Hf<sub>2</sub>Pd<sub>2</sub>InSb (001) in I-42d, terminated by 2 Pd, with Hf<sub>2</sub>InSb beneath, from the bulk band edges | hybrid DFT (HSE06) | ionisation energy 4.25 eV
Mg3HgSe4 in Pmn21, (110) surface, ending in MgSe over MgSe and MgSe, from the bulk band edges | hybrid DFT (HSE06) | ionisation energy 6.48 eV
Ba3Sr3As2P4 in P-62m, (11-20) surface, ending in half a plane of Sr over 2 Ba, from the bulk band edges | r2SCAN+rVV10 | ionisation energy 2.72 eV
Mg<sub>2</sub>CdTe<sub>3</sub> (101) in Cc, Mg<sub>2</sub>CdTe<sub>3</sub>-terminated, with Mg<sub>2</sub>CdTe<sub>3</sub> beneath, from the bulk band edges | r2SCAN+rVV10 | ionisation energy 5.95 eV
Se<sub>2</sub>S (100) in C2, Se-terminated, with S beneath, from the bulk band edges | r2SCAN+rVV10 | ionisation energy 5.30 eV
Cu<sub>3</sub>PSe<sub>4</sub> (101) in I-42m, terminated by a half-occupied layer of Cu, with Se and Cu beneath, from the bulk band edges | DFT (r2SCAN) | ionisation energy 4.61 eV
Sr<sub>3</sub>W<sub>2</sub>O<sub>9</sub> (001) in C2/c, Sr-terminated, with 3 O beneath, from the bulk band edges | DFT (r2SCAN) | ionisation energy 5.55 eV
Cu<sub>3</sub>In<sub>2</sub>GaSe<sub>6</sub> (001) in C2, CuInSe<sub>2</sub>-terminated, with CuSe beneath, from the bulk band edges | DFT (r2SCAN) | ionisation energy 5.05 eV
BaSrTi<sub>2</sub>O<sub>6</sub> (101) in P4/mmm, terminated by a half-occupied layer of BaO, with TiO<sub>2</sub> beneath, from the bulk band edges | DFT (r2SCAN) | ionisation energy 5.66 eV
grattarolaite (Fe<sub>3</sub>O<sub>3</sub>(PO<sub>4</sub>)) in R3m, (11-20) facet, terminated by a half-occupied layer of FeO, with a half-occupied layer of FeO and O beneath, from the bulk band edges | r2SCAN+U | ionisation energy 7.75 eV
BaCoF<sub>5</sub> (100) in P2<sub>1</sub>2<sub>1</sub>2<sub>1</sub>, F-terminated, with F (out of CoF), Ba, Co (out of CoF) and F beneath, from the bulk band edges | r2SCAN+U | ionisation energy 8.21 eV
CsC<sub>2</sub>O<sub>2</sub> (111) in C2/m, O-terminated, with C beneath, from the bulk band edges | DFT (r2SCAN) | ionisation energy 4.51 eV
BiIn<sub>2</sub>S<sub>4</sub> (110) in P4/nnc, terminated by a half-occupied layer of Bi, with S beneath, from the bulk band edges | r2SCAN+rVV10 | ionisation energy 5.54 eV
Cu<sub>5</sub>V<sub>2</sub>O<sub>10</sub> (10-1) in P2<sub>1</sub>/c, O-terminated, with O, O, Cu, CuO and O beneath, from the bulk band edges | DFT (r2SCAN) | ionisation energy 6.68 eV
Ba<sub>4</sub>In<sub>6</sub>O<sub>13</sub> (100) in Iba2, terminated by a half-occupied layer of O, with O beneath, from the bulk band edges | DFT (r2SCAN) | ionisation energy 5.41 eV
C<sub>8</sub>H<sub>40</sub>N<sub>4</sub>O<sub>16</sub>P<sub>4</sub> (011) in P2<sub>1</sub>/c, terminated by H (out of 4 H), with CH<sub>2</sub> (out of CH<sub>3</sub>O<sub>2</sub>), H (out of HN), a half-occupied layer of H, H, C, N (out of HN), HO<sub>2</sub> (out of CH<sub>3</sub>O<sub>2</sub>), 2 H, H, 3 H (out of 4 H) and CO beneath, from the bulk band edges | r2SCAN+rVV10 | ionisation energy 6.14 eV